Calculations on the reaction Ti(N(CH3)2)2Cl2* → Ti(N(CH3)2)2Cl* + Cl* on Si-terminated C54-TiSi2(111) precovered with 3.7 N(CH3)2 per nm² (1.36 nm² cell) with RPBE//rev-vdW-DF2 (remark: the saddle has no imaginary mode on a rigid slab; the surface itself rearranges; the layer rearranges into a higher form than its reference, and a lower one may exist; it binds differently on the clean surface) yield a transition-state destabilization relative to the clean surface, both energies referenced to the gas (positive = less stable) of 3.13 eV.
With r²SCAN, we obtain for an O atom (bonded to 3 In and 1 Ga; 3.18 Å from the defect) at an O vacancy (charge 0; the missing O was bonded to 2 Ga; nearest metals Ga at 1.6 Å, Ga at 1.7 Å, Ga at 2.6 Å, In at 3.3 Å and In at 3.5 Å) in amorphous oxide of In and Ga in the atomic ratio 1:2 (remark: such values missed their lab check; a learned potential made the glass) a ¹⁷O quadrupolar coupling constant C_Q of 1.41 MHz and an electric field gradient asymmetry parameter of 0.72.
Calculations on the reaction O-Sn(tBu)(NMe2)2* + H2O → O-Sn(tBu)(NMe2)(OH)* + HNMe2 (co-reactant's ligand exchange; following O-H* + Sn(tBu)(NMe2)3 → O-Sn(tBu)(NMe2)2* + HNMe2; the grafted Sn is bonded to one O and one OH of the surface) on hydroxyl-terminated β-Ga2O3(010), 5.8 terminal OH and 5.8 bridging OH per nm² (in-plane supercell area 1.37 nm²) with transition-state theory on r2SCAN+rVV10 (remark: this method missed its lab check on barriers; a higher saddle may lie on the way; a lower path may exist; the barrier may be largely the molecule's release from another site) yield a log₁₀ of the first-order rate constant for reaction from the adsorbed state, in s⁻¹, at 300 °C of 5.5 and a log₁₀ of the first-order rate constant for reaction from the adsorbed state, in s⁻¹, at 400 °C of 6.7.
Calculations on S on the C site complexed with B on the C site in 4H-CSi (4H polytype, charge 0, spin 1/2, on the hexagonal site of C and the quasi-cubic site of C, about C1 symmetry, nucleus: S with 4 Si at 2.16 to 2.28 Å, part of the defect, 2.28 Å from the atom with the most spin) with HSE (remark: probably depends on the cell's size) yield a ³³S nuclear quadrupole coupling constant of 4.42 MHz, an asymmetry parameter η of 0.45, an atomic spin population (Voronoi partitioning) of 0.025 electrons, an atomic s spin population ρs (PAW sphere) of 0.009 electrons, a p-projected spin magnetization within the atom's PAW sphere of 0.007 electrons and an integrated d spin density inside the atomic PAW sphere of 0.002 electrons.
Calculations on those unreacted O-H bonds that were held in place (5 per cell) around the step O-H* + Hf(NMe2)4 → O-Hf(NMe2)3* + HNMe2 on β-Si3N4(0001) with 6.0 OH/nm² and 6.0 NH/nm² (1.5 nm² per periodic cell) with finite-field PBEsol (remark: not checked against measurements; each bond is taken as a local mode) yield a total stretching-mode intensity IIR before the reaction step (surface-normal field) of 86 km/mol.
With transition-state theory with Eckart tunneling on ωB97M-V//ωB97X-D3(BJ), we obtain for the gas-phase silylation Sc(Me-amd)Cp2 + Si2H6 → Sc(SiH3)Cp2 + SiH3N(C(CH3)(NCH3))(CH3) (Me-amd: N,N'-dimethylacetamidinate) (remark: not checked against measurements; part of the path wasn't followed, so the barrier may be higher) a log10 of the high-pressure-limit rate constant (cm³ molecule⁻¹ s⁻¹) at 100 °C of -30.3, a log10 of the high-pressure-limit rate constant (cm³ molecule⁻¹ s⁻¹) at 200 °C of -27.5, a log10 of the high-pressure-limit rate constant (cm³ molecule⁻¹ s⁻¹) at 300 °C of -25.7 and a log10 of the high-pressure-limit rate constant (cm³ molecule⁻¹ s⁻¹) at 400 °C of -24.3.
Calculations on a single Cl atom inserted into amorphous W36Si14N50 (ensemble average over cells) with r2SCAN on a learned potential's geometries (remark: a learned potential made the glass; too high, as those sites weren't relaxed in DFT) yield a median ΔE of the other sites relative to the lowest-energy site of 4.88 eV.
Calculations on Ru on the Al site in aluminum nitride (AlN) (charge -1, spin 1, about C3v symmetry, nucleus: N with 4 Al at 1.86 to 1.89 Å, 4.8 Å from the atom with the most spin, mean of 6 alike) with HSE (remark: the ground state is unsure) yield a principal component of A(¹⁴N) with the smallest absolute value of 0.97 MHz, an intermediate-magnitude principal value of the ¹⁴N hyperfine tensor of 0.99 MHz, an A(¹⁴N) principal value (largest in magnitude) of 1.57 MHz and a core spin-polarisation contribution to the ¹⁴N Fermi contact term of -0.12 MHz.
With HSE06 ΔSCF on r2SCAN+rVV10 geometries, we obtain for a surface O atom (bonded to 2 H and Hf; donating an H bond to F; 0.2 Å above the adsorbate-free surface's top heavy atom) beside reacted HF (split into F (on Hf) and H (on O)) on hydroxylated monoclinic HfO2(-111), with 2.3 terminal OH, 2.3 bridging OH and 2.3 H2O per nm² (coverage 0.76 per nm²) (remark: its lab check passed, but had no case like this; other products may be lower) an O 1s binding energy (referenced to the vacuum level of the adsorbate-free surface, calibrated to one measured line) of 538.59 eV and an O 1s BE shift from the substrate signal of 3.87 eV.
Calculations on an O atom (bonded to 1 In and 2 Zn; 2.74 Å from the defect) at an O vacancy (charge +2; the missing O was bonded to 4 Zn; nearest metals Zn at 2.1 Å, Zn at 2.6 Å, Zn at 2.8 Å, Zn at 2.9 Å and Ga at 3.5 Å) in amorphous In-Ga-Zn oxide (In:Ga:Zn = 1:3:6) with HSE06 on r2SCAN geometries (remark: such values missed their lab check; a learned potential made the glass) yield a ¹⁷O quadrupolar coupling constant C_Q of 4.60 MHz.
Calculations on a Ga atom (neighbours O at 1.80, 1.83, 1.85 and 1.86 Å; nearest metal Ga at 3.12 Å; 4.22 Å from the defect) at an O vacancy holding one H (charge 0; as H on metal; the missing O was bonded to 3 Ga and 1 Zn; nearest metals Ga at 1.6 Å, Ga at 1.9 Å, Ga at 2.0 Å, Zn at 2.6 Å and Ga at 3.5 Å) in amorphous oxide of Ga and Zn in the atomic ratio 5:1 with LAK on r2SCAN geometries (remark: a learned potential made the glass; this form is never the stable one in HSE06) yield a s contribution to the local spin moment in the PAW sphere of 0.005 electrons, a p-projected spin density integrated over the atomic PAW sphere of 0.004 electrons and a d contribution to the atomic spin moment inside the PAW sphere of 0.001 electrons.
With transition-state theory on r2SCAN+rVV10, we obtain for the reaction Si-H + HCl → Si-Cl + H2 of one molecule with one Si-H bond in Si52N56H16 supercell representing Si-rich amorphous SiN:H with 13 at% H (typical Si–H bond (1.48 Å), Si coordinated by 1 H + 2 N + 1 Si, leaving H bonded to 1 Si) (remark: not checked against measurements; the glass is a bond-switching model; may be several orders of magnitude too high; the highest of 2 saddles; a higher saddle may lie on the way; no tunnelling or back reaction) a decadic logarithm of the rate coefficient in s⁻¹ for a molecule in the site neighbouring the bond at 25 °C of -3.2 and a log10 of the number of reactions per bond per second at 25 °C when equilibrated with the gas at 1 bar of -19.3.
With r2SCAN+rVV10 on r2SCAN geometries, we obtain for a single interstitial Mg atom in a-CaMgSi2O6 (ensemble mean over amorphous models, lowest-energy site in each) (remark: not checked against measurements; a learned potential made the glass) a transition level ε(0/2+) measured from the VBM of 3.50 eV.
With HSE06 + a hydrogenic model with r2SCAN's band mass, we obtain for Na at an interstitial site in gallium aluminum antimonide (GaAlSb2) (space group P-4m2, No. 115) (atomically ordered alloy) (remark: a lower state may be missing; spin-orbit coupling matters here, and is left out; this method missed its lab check) a transition level ε(0/1+) measured from the VBM of 1.08 eV and a transition level ε(0/1+) measured down from the CBM of 0.01 eV.
Calculations on the reaction O-H* + O-W(NtBu)2(NMe2)* → (O)2W(NtBu)2* + HNMe2 (later ligand exchange; following O-H* + W(NtBu)2(NMe2)2 → O-W(NtBu)2(NMe2)* + HNMe2; the grafted W is bonded to one O and two OH of the surface) on hydroxylated α-Al2O3 (0001) with a bridging OH density of 15.3 nm⁻² (A_cell = 1.37 nm²) with r2SCAN+rVV10 (remark: charges from the smooth valence density) yield an AIM charge of the reacting O atom in the transition structure of -1.51 e, an AIM charge of the reacting H atom in the transition structure of 0.57 e, an AIM charge of the reacting W atom in the transition structure of 2.61 e and an AIM charge of the reacting N atom in the transition structure of -1.20 e.
With rev-vdW-DF2, we obtain for Si2H6 adsorbed on Ni/Si-terminated NiSi(111) precovered with 8.6 CO per nm² (1.16 nm² cell) (remark: this method missed its lab check on clean surfaces; the surface itself rearranges; an adsorbed state may be short-lived; it binds differently on the clean surface) a coverage-induced change in adsorption energy from the clean surface (positive if weaker) of 0.11 eV.
With PBEsol on r2SCAN+rVV10 geometries, we obtain for a free-standing wurtzite (P6_3mc) AlN(10-10) slab with 6 cation layers (1 Ga_Al in a bare 3×2 cell of 92 Å², dopants in the first subsurface cation layer) (remark: the same calculation in r2SCAN+rVV10 missed its lab check) an energy change on moving Ga from the film's middle to the site, negative if favorable of -0.027 eV per Ga.
Calculations on the reaction Ru(chd)* → Ru(cyclo[CH2CHCHCHCHCH])* + H* on Ru(10-15) (chd: 1,3-cyclohexadiene) with harmonic transition-state theory on rev-vdW-DF2 (remark: this method missed its lab check on barriers; an adsorbate's ring lies on the surface, and has nearly left its metal) yield a log10 of the reverse rate constant in s⁻¹ at 300 °C, per site at unit coverages of 6.3.
Calculations on gaseous SbH(iPr)2 (name: hydridodiisopropylantimony) with ωB97X-D3(BJ) yield a Sb Hirshfeld charge of 0.20 e, a Hirshfeld net atomic charge of the lone H substituent at the central Sb of -0.07 e and a Hirshfeld charge on each isopropyl ligand of -0.06 e.
Calculations on a suspended (110)-oriented film, 0.62 nm in thickness, of cobalt silicide (CoSi) (space group P213, No. 198) (12-layer slab, both surfaces Si-terminated, cut 0.58 Å above the underlying Co/Si layer, 3.7 Cl atoms/nm² ordered on the upper surface only, T = 300 K, transport along [1-10]) with RPBE on rescaled r2SCAN geometries (remark: not checked against measurements; functionals differ widely on its moments) yield a ballistic conductance per unit width for a Fermi level shift of -0.2 eV of 2.01 G₀/nm, a ballistic conductance per unit width for a Fermi level shift of -0.1 eV of 2.67 G₀/nm, a ballistic conductance per unit width for a Fermi level shift of +0.1 eV of 2.70 G₀/nm and a ballistic conductance per unit width for a Fermi level shift of +0.2 eV of 2.58 G₀/nm.
With LAK with a full core hole on r2SCAN geometries, we obtain for an O atom (neighbours Zn at 1.82 Å (which has 3 O), In at 2.07 Å (6 O), In at 2.12 Å (5 O)) in a-InGaZnO4 at a low density of 4.75 g/cm³ (defect-free, melt-quenched sample 7, broadened by 1 eV, energy scale aligned to the experimental peak of ZnO) (remark: not checked against measurements; a learned potential made the glass) a X-ray absorption cross-section σ at O K-edge peak 1 of 3 of 0.76 Mb, a σ_peak (O K-edge, 2nd of 3 peaks) of 0.58 Mb and an absolute height of the 3rd of 3 oxygen K-edge absorption peaks of 0.59 Mb.
Calculations on Fe at an interstitial site complexed with a substitutional Au dopant in Si (charge +1, spin 1, about Cs symmetry, nucleus: Si with 3 Si at 2.36 to 2.38 Å, 1 Au at 2.49 Å and 1 Fe at 2.57 Å, 2.57 Å from the atom with the most spin, mean of 2 alike) with r2SCAN on HSE06 geometries (remark: may be spin-contaminated; the isotropic part lacks core polarization) yield an isotropic part of the ²⁹Si hyperfine tensor of 14.9 MHz and a ²⁹Si anisotropic HFCC A_aniso (A∥ = A_iso + 2A_aniso) of 5.71 MHz.
With PBEsol ΔSCF on r2SCAN+rVV10 geometries, we obtain for an In atom (bonded to 2 C and O, and to O of the surface) of intact adsorbed InMe2(OiPr) on hydroxylated α-cristobalite SiO2(101) (single silanols, 4.9 OH/nm²) (surface coverage 0.61 nm⁻²) (remark: not checked against measurements; at best metastable, as a reacted form is lower) a core-level In 3d5/2 binding-energy shift (relative to In bonded to O and 2 C in gaseous InMe2(OiPr)) of -0.14 eV.
With r2SCAN+rVV10, we obtain for the band of the antisymmetric Ru-C stretch of CH2 bonded to C and Ru (2 modes per cell) at the reacting site after the step Ru(dmbd)(CO)3 → Ru(dmbd)(CO)2* + CO* (dmbd = 2,3-dimethylbutadiene) on clean Mo(110) (1.1 nm² per periodic cell) (remark: such values missed their lab check in r2SCAN+rVV10; the product may have lower forms) an intensity-weighted mean harmonic frequency of 345 cm-1 and a harmonic vibrational frequency upon H-to-D isotopic substitution of 331 cm-1.